Simulation summary

According to r2SCAN+rVV10, the 197Au Mössbauer spectrum of Rb3AuBr6 [Immm, no. 71] has a ΔE_Q(Au) of 1.32 mm/s, an EFG V_zz (Au) of 12.5 ×10²¹ V/m² and an EFG asymmetry parameter η at the Au site of 0.02. At the r2SCAN + spin-orbit coupling level, CrMnFe [I4mm, no. 107] shows a Cr orbital magnetic moment (spin quantization axis along c) of -0.011 Bohr magnetons, a Mn orbital magnetic moment (spin quantization axis along c) of 0.008 Bohr magnetons, a Fe orbital magnetic moment (spin quantization axis along c) of 0.043 Bohr magnetons, an orbital moment of Cr for a-axis magnetisation of -0.015 Bohr magnetons, an orbital moment of Mn for a-axis magnetisation of 0.010 Bohr magnetons and an orbital moment of Fe for a-axis magnetisation of 0.046 Bohr magnetons. At the r2SCAN+rVV10 level, BaAuPuTe3 [Cmcm, no. 63] shows an EFG V_zz (Au) of -6.20 ×10²¹ V/m² and an EFG asymmetry parameter η at the Au site of 0.78. According to DFT-r2SCAN, the 193Ir Mössbauer spectrum of SrTiIr [P4/nmm, no. 129] has a ΔE_Q(Ir) of -1.93 mm/s, an EFG V_zz (Ir) of -12.5 ×10²¹ V/m² and an EFG asymmetry parameter η at the Ir site of 0.00. At the DFT-r2SCAN level, ErPt2Si2 [I4/mmm, no. 139] shows an EFG V_zz (Pt) of -3.82 ×10²¹ V/m², an EFG asymmetry parameter η at the Pt site of 0.00 and an EFG V_zz (Si) of -0.15 ×10²¹ V/m². According to r2SCAN with HSE06 band edges, a substitutional vanadium impurity at the Sb site in SbO2F [Cc, no. 9] (chemical potentials set by the host's decomposition products) has a defect formation energy of the 0 charge state for E_F at the valence band edge of 0.25 eV. At the r2SCAN with HSE06 band edges level, Nb on Ti's site in TiSiO4 [F-43m] (in the growth that favours it most) (remark: further charges may be stable) shows a formation energy with the Fermi level at midgap of -0.04 eV. According to G0W0 from r2SCAN, CsLu7S11 [Cmce] (on the r2SCAN+rVV10 structure) has a calculated E_g (direct) of 3.50 eV. At the DFT-HSE06 level, a substitutional S impurity at the F site in PtF4 [Fdd2, no. 43] (16b site (0.12, 0.09, 0.26)) shows an acceptor level (-/0) above E_v of 3.05 eV and an acceptor level (-/0) below E_c of 0.38 eV. At the r2SCAN+rVV10 with HSE06 band edges level, a Cd-on-Te antisite defect in CdMoTeO6 [P-421m, no. 113] (in the growth environment that most promotes this defect) shows a defect formation energy of the +2 charge state for E_F at the valence band edge of 1.22 eV and a defect formation energy of the +1 charge state for E_F at the valence band edge of 2.05 eV. According to r2SCAN shifted to the HSE06 gap, TlCoNbSe3 [P21/m, no. 11] has a photon energy hν at the 10 per micron onset of direct absorption of 1.15 eV. According to r2SCAN + spin-orbit coupling, LaFeGa2 [Cmmm, no. 65] has an orbital contribution to the Fe magnetic moment with spins oriented along [1 0.58 0] of 0.054 Bohr magnetons and an orbital contribution to the Fe magnetic moment with spins oriented along [1 −0.10 0] of 0.053 Bohr magnetons. At the r2SCAN+U shifted to the HSE06 gap level, LiMn2O2(SO4)2 [P1, no. 1] shows an absorption coefficient at 589 nm from direct transitions of 31 per μm and an ideal solar conversion efficiency of a 0.5 micron thick PV cell without phonon-assisted absorption of 30.0 %. At the r2SCAN+rVV10 shifted to the HSE06 gap level, Tl2AgICl4 [P2/m, no. 10] shows a photon energy hν at the 10 per micron onset of direct absorption of 3.37 eV. At the HSE06 + spin-orbit coupling level, holes in HfSiSe [P4/nmm] shows a maximum power factor per unit relaxation time (PF/τ) at 900 K of 2.9 ×10¹⁰ W/(m K² s). At the r2SCAN with HSE06 band edges level, a substitutional La impurity at the Ba site in Dion–Jacobson layered perovskite CsBa2Ta3O10 (in the growth environment that most promotes this defect) (remark: further charges may be stable; Its formation energy is below zero at every Fermi level, so either the crystal takes up this defect in bulk, or a competing phase that would limit it isn't listed) shows a formation energy with the Fermi level at midgap of -2.12 eV. At the r2SCAN+rVV10 level, In3SbS2 [Pmn21] shows an In RMS displacement per axis at 298 K of 0.137 Å, a Sb RMS displacement per axis at 298 K of 0.099 Å and a S RMS displacement per axis at 298 K of 0.133 Å. According to DFT-r2SCAN, SrSO4 [P21/c, no. 14] (T/K = 600) has a 4ph percentage of the scattering rate of heat-carrying modes of 18 and a percentage of lattice thermal conductivity from wave-like tunnelling of 37. At the r2SCAN+rVV10 level, C13H9N4S3 [P-1, no. 2] shows a formation energy per atom of 0.1 eV/atom. According to DFT-r2SCAN, the 197Au Mössbauer spectrum of NiIrAu [P4/nmm, no. 129] has a ΔE_Q(Au) of 0.85 mm/s, an EFG V_zz (Au) of 7.98 ×10²¹ V/m² and an EFG asymmetry parameter η at the Au site of 0.00. At the r2SCAN + spin-orbit coupling level, holes in Ag3PTe4 [Pmn21, no. 31] (remark: The undoped crystal's own electrons and holes change the coefficient by 10 μV/K or more up to 10¹⁸ per cm³ at 300 K, up to 10¹⁹ at 600 K and up to 10²⁰ at 900 K, and the second set's often at heavier doping and lower temperature too. Those values hang on the gap, and on giving electrons and holes the same relaxation time. r2SCAN usually makes a gap too narrow. HSE06 gives these bands a gap of 0.52 eV) shows a S (900 K, doping 1e+18 cm⁻³) of 9 uV/K. At the DFT-r2SCAN level, TaPd8Au2 [C2/m, no. 12] shows an absolute value of the nuclear quadrupole coupling constant of gold of 22.5 MHz and a highest pure quadrupole resonance frequency of gold of 12.9 MHz. According to r2SCAN + spin-orbit coupling, electrons in BaCaSn [Pnma, no. 62] (remark: The undoped crystal's own electrons and holes change the coefficient by 10 μV/K or more up to 10¹⁸ per cm³ at 600 K and up to 10¹⁹ at 900 K, and the second set's often at heavier doping and lower temperature too. Those values hang on the gap, and on giving electrons and holes the same relaxation time. r2SCAN usually makes a gap too narrow. HSE06 gives these bands a gap of 0.57 eV) has a maximum power factor per unit relaxation time (PF/τ) at 300 K of 7.2 ×10¹⁰ W/(m K² s) and a maximum power factor per unit relaxation time (PF/τ) at 600 K of 15 ×10¹⁰ W/(m K² s). At the r2SCAN+rVV10 level, PdAuBr4 [P-1, no. 2] shows an EFG V_zz (Au) of 17.4 ×10²¹ V/m², an EFG asymmetry parameter η at the Au site of 0.29, an absolute value of the nuclear quadrupole coupling constant of gold of 230 MHz and a highest pure quadrupole resonance frequency of gold of 117 MHz. According to r2SCAN+rVV10, SnSe(100) (Pnma) covered by AuSn(10-11) (P63/mmc) has a potential step due to the interface dipole of 0.23 eV. At the r2SCAN+rVV10 level, Ba5Sb3 [P63/mcm, no. 193] shows an electron effective mass for density of states calculations of 1.2 m0, a conduction band effective density of states N_c at 300 K of 3.4e+19 cm⁻³, a CB1–CB2 separation within the CBM spin channel of 0.00 eV, an effective hole mass of 2.6 m0, a m_h* (DOS) of 4.7 m0 and a valence band effective density of states N_v at 300 K of 2.5e+20 cm⁻³. According to r2SCAN with HSE06 band edges, a Ge self-interstitial in rutile GeO2 (in the growth environment that most promotes this defect) (remark: further charges may be stable) has a formation energy with the Fermi level at midgap of 2.66 eV. At the r2SCAN+U+rVV10 level, TlFe2AuI8 [C2/m, no. 12] shows an EFG V_zz (Au) of -13.3 ×10²¹ V/m² and an EFG asymmetry parameter η at the Au site of 0.54. At the r2SCAN with HSE06 band edges level, O on F's site in Y(SeO3)F [P21/m] (in the growth that favours it most) shows a defect formation energy of the +2 charge state for E_F at the valence band edge of 1.48 eV, a defect formation energy of the +1 charge state for E_F at the valence band edge of 1.46 eV, a defect formation energy of the 0 charge state for E_F at the valence band edge of 1.98 eV and a defect formation energy of the -1 charge state for E_F at the valence band edge of 3.53 eV. According to HSE06 + spin-orbit coupling, electrons in shimazakiite-4O (Ca2B2O5) has a S (900 K, doping 1e+18 cm⁻³) of -557 uV/K, a S (900 K, doping 1e+19 cm⁻³) of -360 uV/K and a S (900 K, doping 1e+20 cm⁻³) of -174 uV/K. At the r2SCAN + spin-orbit coupling level, VCr2Co5 [I4/mmm, no. 139] shows an anisotropy constant K of -0.11 MJ/m³ and an E_MCA of -0.0079 meV per magnetic atom. At the DFT-r2SCAN level, Ca2Co2Rh2IrB4 [Fmmm, no. 69] shows an absolute value of the nuclear quadrupole coupling constant of iridium of 453 MHz and a highest pure quadrupole resonance frequency of iridium of 227 MHz.